Simulation summary

SbAs₃O₆ (space group P2₁) by r²SCAN+rVV10 => volume 16 Å³ per atom
Sr3IrAsH5 (space group P-6) by G0W0 with spin-orbit coupling => computed band gap 2.1 eV
MgFe₂Ir₄Be (space group I4₁/amd) by r2SCAN meta-GGA => shear modulus 118 GPa, Young's modulus 304 GPa
Ba₄Mg₃Al₄O₁₂ (space group I4/mmm) by DD-r²SCANH with spin-orbit coupling => excess of the least direct gap over the band gap by DD-r2SCANH 0.27 eV
silver bismuth sulfide (space group C2/c) by r²SCAN+rVV10 => shear modulus 17 GPa, Young's modulus 43 GPa
Ta₂FeNiGe₂ (space group P2₁/m) by r2SCAN meta-GGA => shear modulus 89 GPa, Young's modulus 232 GPa
CuSbS (space group Pnma) by r2SCAN meta-GGA => bulk modulus 63 GPa
Sr₃GaSb₃ (space group P2₁/c) by HSE06 hybrid DFT => computed least direct gap 0.89 eV